DFT results

When the reaction Rh(C2H4)(Cp)* → Rh(C2H4)* + (Cp)* on Rh(211) is calculated with RPBE//rev-vdW-DF2 (remark: no saddle, as the path falls straight to the products), the energy of the proposed path's top above the adsorbed reactant is 0.08 eV. We ran r2SCAN+rVV10//rev-vdW-DF2 on the elementary step Mo(CO)2(NO)* + * → Mo(CO)2* + NO* on Mo(110) (remark: the same calculation in rev-vdW-DF2 missed its lab check; the barrier may be far too high, as the path may not begin at the reactant's lowest pose; no saddle, as the path falls straight to the products) and found that its energy of the proposed path's top above the adsorbed reactant is 0.49 eV. We ran RPBE//rev-vdW-DF2 on Ta(NH$_{2}$)Br$_{3}$* → Ta(NH$_{2}$)Br$_{2}$* + Br* on the N-terminated ε-TaN(10-11) surface (remark: no saddle, as the path falls straight to the products; the top lies below the separated reactants or products) and found that its energy of the proposed path's top above the adsorbed reactant is -0.23 eV. We ran RPBE//rev-vdW-DF2 on the dissociation of adsorbed Mo(OH)Cl$_{4}$ into adsorbed MoCl$_{4}$ and OH on the Si-terminated (112) surface of tetragonal MoSi$_{2}$ (remark: no saddle was found on the path; further bonds break past the saddle) and found that its energy of the proposed path's top above the adsorbed reactant is 0.00 eV. When the reaction AlH2(Me-amd)* → AlH(Me-amd)* + H* on Al/Sc-terminated Al3Sc(111) (Me-amd: N,N'-dimethylacetamidinate) is calculated with rev-vdW-DF2 (remark: this method missed its lab check; no saddle, as the path falls straight to the products; the top lies below the separated reactants or products), the energy of the proposed path's top above the adsorbed reactant is -0.07 eV and the energy of the proposed path's top relative to the gas-phase reactant is -1.54 eV. We ran r2SCAN+rVV10//rev-vdW-DF2 on splitting of Ir(PF$_{3}$)$_{3}$* into co-products Ir(PF$_{3}$)$_{2}$* and PF$_{3}$* on the (111) face of iridium (remark: the same calculation in rev-vdW-DF2 missed its lab check; no saddle, as the path falls straight to the products) and found that its energy of the proposed path's top above the adsorbed reactant is 0.07 eV. We ran rev-vdW-DF2 on the reaction Al(Me-amd)(CH3)* → Al(CH3)* + Me-amd* on Ru(10-15) (Me-amd: N,N'-dimethylacetamidinate) (remark: this method missed its lab check; no saddle, as the path falls straight to the products) and found that its energy of the proposed path's top above the adsorbed reactant is 0.05 eV. We ran rev-vdW-DF2 on the rearrangement of Ti(NH)Cl* into Ti(HCl)N* on the N/Ti termination of TiN(100) (remark: this method missed its lab check; probably too high; no saddle, and the path may rise further; a reactant or product has no intact minimum) and found that its energy of the proposed path's top above the adsorbed reactant is 2.96 eV. When the reaction SiH2I* → SiH2* + I* on Si-terminated tetragonal WSi2(112) is calculated with r2SCAN+rVV10//rev-vdW-DF2 (remark: the same calculation in rev-vdW-DF2 missed its lab check; no saddle, as the path falls straight to the products), the energy of the proposed path's top above the adsorbed reactant is 0.18 eV. We ran rev-vdW-DF2 on the reaction Ru(CH3NC(CH3)NCH2)(Me-amd)* → Ru(Me-amd)* + CH3NC(CH3)NCH2* on Ru/Si-terminated CsCl-type RuSi(110) (Me-amd: N,N'-dimethylacetamidinate) (remark: this method missed its lab check; no saddle, and the path may rise further) and found that its energy of the proposed path's top above the adsorbed reactant is 0.94 eV. We ran optB88-vdW//rev-vdW-DF2 on the reaction Al(CH3)2Cl2* → Al(CH3)Cl2* + CH3* on Al/Co-terminated CoAl(110) (remark: the same calculation in rev-vdW-DF2 missed its lab check; a bond is so stretched that an adsorbate may be little more than its pieces; a pose with a barely broken bond is lower; the barrier may be too low, as DFT didn't follow the whole path; no saddle, as the path falls straight to the products) and found that its energy of the proposed path's top above the adsorbed reactant is 0.35 eV. When the reaction Co(CH3C(O)CHC(CH2)O)(acac)2* → Co(acac)2* + CH3C(O)CHC(CH2)O* on Si-terminated CoSi2(111) (acac: acetylacetonate) is calculated with rev-vdW-DF2 (remark: this method missed its lab check; no saddle, as the path falls straight to the products; the top lies below the separated reactants or products), the energy of the proposed path's top above the adsorbed reactant is -0.06 eV. When CoI$_{2}$(ads) → CoI(ads) + I(ads) on the Co(0001) surface is calculated with RPBE//rev-vdW-DF2 (remark: no saddle was found on the path), the energy of the proposed path's top above the adsorbed reactant is 0.18 eV. When SiHCl* → SiH* + Cl* on the Si-terminated C54-TiSi$_{2}$(111) surface is calculated with r2SCAN+rVV10//rev-vdW-DF2 (remark: the same calculation in rev-vdW-DF2 missed its lab check; no saddle, as the path falls straight to the products), the energy of the proposed path's top above the adsorbed reactant is 0.65 eV. We ran RPBE//rev-vdW-DF2 on the rearrangement of Hf(NH)Cl$_{3}$* into Hf(HCl)NCl$_{2}$* on the Hf/N termination of HfN(100) (remark: the program warned about an electronic state; probably too high; no saddle, and the path may rise further; the top lies below the separated reactants or products) and found that its energy of the proposed path's top above the adsorbed reactant is 2.86 eV. When the reaction SiH2OC(CH3)(CHC(CH3)(O))* → SiHOC(CH3)(CHC(CH3)(O))* + H* on Si-terminated PtSi(011) (axes b < a < c) is calculated with RPBE//rev-vdW-DF2 (remark: an earlier saddle may be higher; no saddle was found on the path; the top lies below the separated reactants or products), the energy of the proposed path's top above the adsorbed reactant is -0.10 eV. When the reaction SiClCH2CHCH2* → CH2CHCH2* + SiCl* on Si-terminated IrSi(011) (axes b < a < c) is calculated with r2SCAN+rVV10//rev-vdW-DF2 (remark: the same calculation in rev-vdW-DF2 missed its lab check; no saddle was found on the path), the energy of the proposed path's top above the adsorbed reactant is 1.21 eV. When the reaction Mo(Cp)* → Mo* + (Cp)* on Mo/N-terminated β-Mo2N(001) is calculated with r2SCAN+rVV10//rev-vdW-DF2 (remark: the same calculation in rev-vdW-DF2 missed its lab check; no saddle, and the path may rise further), the energy of the proposed path's top above the adsorbed reactant is 1.22 eV. When AlHI(ads) → AlI(ads) + H(ads) on Al-terminated γ-TiAl(110) is calculated with r2SCAN+rVV10//rev-vdW-DF2 (remark: the same calculation in rev-vdW-DF2 missed its lab check; no saddle, as the path falls straight to the products; the slab's lower magnetic state isn't used), the energy of the proposed path's top above the adsorbed reactant is 0.10 eV. We ran r2SCAN+rVV10//rev-vdW-DF2 on cleavage of iodine from surface-bound AlI$_{3}$, with AlI$_{2}$ and I both staying adsorbed, on θ-CuAl$_{2}$(001) terminated by aluminum (remark: the same calculation in rev-vdW-DF2 missed its lab check; an earlier saddle may be higher; no saddle was found on the path) and found that its energy of the proposed path's top above the adsorbed reactant is 0.19 eV and its energy of the proposed path's top relative to the gas-phase reactant is -1.95 eV. We ran optB88-vdW//rev-vdW-DF2 on the dissociation of adsorbed Al(CH$_{3}$)$_{2}$Br into adsorbed Al(CH$_{3}$)Br and CH$_{3}$ on the Al-terminated Al$_{3}$Ta(110) surface (remark: the same calculation in rev-vdW-DF2 missed its lab check; no saddle was found on the path; the top lies below the separated reactants or products) and found that its energy of the proposed path's top above the adsorbed reactant is 0.01 eV and its energy of the proposed path's top relative to the gas-phase reactant is -1.51 eV. We ran r2SCAN+rVV10//rev-vdW-DF2 on Al(CH$_{3}$)$_{3}$F* dissociation into Al(CH$_{3}$)$_{2}$F* and CH$_{3}$* on the Al/Ir-terminated IrAl(110) surface (remark: the same calculation in rev-vdW-DF2 missed its lab check; no saddle was found on the path) and found that its energy of the proposed path's top above the adsorbed reactant is 0.00 eV. When Co(PF$_{3}$)$_{2}$* dissociation into Co(PF$_{3}$)* and PF$_{3}$* on the Co/Si-terminated CoSi(100) surface is calculated with optB88-vdW//rev-vdW-DF2 (remark: the same calculation in rev-vdW-DF2 missed its lab check; a bond is so stretched that an adsorbate may be little more than its pieces; no saddle, as the path falls straight to the products; the top lies below the separated reactants or products), the energy of the proposed path's top above the adsorbed reactant is -0.01 eV. When the dissociation of adsorbed PO into adsorbed O and P on Ni/Si-terminated NiSi(111) is calculated with optB88-vdW//rev-vdW-DF2 (remark: the same calculation in rev-vdW-DF2 missed its lab check; no saddle, as the path falls straight to the products), the energy of the proposed path's top above the adsorbed reactant is 0.29 eV. We ran optB88-vdW//rev-vdW-DF2 on the reaction TaCp(CO)3* → Ta(CO)3* + (Cp)* on Si-terminated TaSi2(10-12) (remark: the same calculation in rev-vdW-DF2 missed its lab check; the surface itself rearranges; the barrier may be far too high, as the path may not begin at the reactant's lowest pose; no saddle was found on the path) and found that its energy of the proposed path's top above the adsorbed reactant is 1.49 eV. We ran RPBE//rev-vdW-DF2 on Al(CH$_{3}$)$_{3}$Br(ads) → Al(CH$_{3}$)$_{3}$(ads) + Br(ads) on the W(110) surface (remark: a bond is so stretched that an adsorbate may be little more than its pieces; no saddle, as the path falls straight to the products; further bonds break past the saddle) and found that its energy of the proposed path's top above the adsorbed reactant is 0.21 eV. When Al–CH$_{3}$CH(CH$_{2}$)CH$_{3}$ bond cleavage in Al(CH$_{3}$CH(CH$_{2}$)CH$_{3}$)2I* giving Al(CH$_{3}$CH(CH$_{2}$)CH$_{3}$)I* + CH$_{3}$CH(CH$_{2}$)CH$_{3}$* on the Al termination of Al$_{3}$Ti(110) is calculated with RPBE//rev-vdW-DF2 (remark: no saddle, as the path falls straight to the products), the energy of the proposed path's top above the adsorbed reactant is 0.01 eV and the energy of the proposed path's top relative to the gas-phase reactant is -0.02 eV. When the reaction Ru(C6H6)(chd)* → Ru(C6H6)* + chd* on Al-terminated RuAl(100) (chd: 1,3-cyclohexadiene) is calculated with rev-vdW-DF2 (remark: this method missed its lab check; a lower path, on which other bonds change too, may exist; a much lower path may exist; no saddle, and the path may rise further), the energy of the proposed path's top above the adsorbed reactant is 3.26 eV and the energy of the proposed path's top relative to the gas-phase reactant is 2.63 eV. When the reaction cyclo[CH(SiI)CHCHCHCH]* → (Cp)* + SiI* on Si-terminated Mo3Si(110) is calculated with RPBE//rev-vdW-DF2 (remark: the barrier may be far too high, as the path may not begin at the reactant's lowest pose; no saddle was found on the path), the energy of the proposed path's top above the adsorbed reactant is 0.76 eV. When Al(CH$_{2}$CHCH$_{2}$)(CH$_{3}$)* dissociation into Al(CH$_{3}$)* and CH$_{2}$CHCH$_{2}$* on the Al/Ni-terminated NiAl(110) surface is calculated with optB88-vdW//rev-vdW-DF2 (remark: the same calculation in rev-vdW-DF2 missed its lab check; no saddle was found on the path), the energy of the proposed path's top above the adsorbed reactant is 0.35 eV.